DFT results

According to rev-vdW-DF2, the reaction Al(CH3)2Cl* → Al(CH3)Cl* + CH3* on Al/Ru-terminated RuAl(110) (remark: it probably has a faster way to split) has a dTS(Al-C), breaking bond of 2.32 angstrom, a ν_imag of the transition state (magnitude, slab frozen) of 112 cm^-1, a Q_ads^TS (Bader, net) of 0.15 e and a zero-point energy correction to the forward activation energy of -0.03 eV.

At the rev-vdW-DF2 level, the reaction Al(acac)(CH3)2* → Al(acac)(CH3)* + CH3* on Al/Cu-terminated θ-CuAl2(101) (acac: acetylacetonate) shows a dTS(Al-C), breaking bond of 2.31 angstrom, a ν_imag of the transition state (magnitude, slab frozen) of 33 cm^-1, a Q_ads^TS (Bader, net) of -1.52 e and a zero-point energy correction to the forward activation energy of -0.02 eV.

According to rev-vdW-DF2, the surface step Al(CH3CH(CH2)CH3)(CH3O)* → Al(CH3O)* + CH3CH(CH2)CH3* on ZrAl3(110) (D023 structure, Al-terminated) has a dTS(Al-C), breaking bond of 2.54 angstrom, a ν_imag of the transition state (magnitude, slab frozen) of 40 cm^-1, a Q_ads^TS (Bader, net) of -0.76 e and a zero-point energy correction to the forward activation energy of -0.04 eV.

At the rev-vdW-DF2 level, the reaction AlCpCl* → AlCl* + (Cp)* on Al-terminated NiAl(100) shows a dTS(Al-C), breaking bond of 2.68 angstrom, a ν_imag of the transition state (magnitude, slab frozen) of 355 cm^-1, a Q_ads^TS (Bader, net) of -2.77 e and a zero-point energy correction to the forward activation energy of -0.06 eV.